DFT results

Crystal  System  Method  Remark  s-channel spin population in the atom's projector augmented-wave sphere [electrons]  np↑ − np↓ within the atomic PAW sphere [electrons]  d contribution to the atomic spin moment inside the PAW sphere [electrons]
reduced-density amorphous InGaZnO4 (ρ = 5.24 g cm⁻³)  In atom (neighbours O at 2.06, 2.13, 2.13, 2.17 and 2.21 Å; nearest metal Zn at 2.91 Å; 6.48 Å from the defect) at an O vacancy holding one H (charge 0; as H on metal; the missing O was bonded to 1 In, 1 Ga and 1 Zn; nearest metals Zn at 1.9 Å, In at 2.3 Å, Ga at 3.2 Å, In at 3.7 Å and In at 3.8 Å)  DFT (r2SCAN)  a learned potential made the glass; it may ionize in a larger cell; this form is never the stable one in HSE06  0.015  0.001  0.000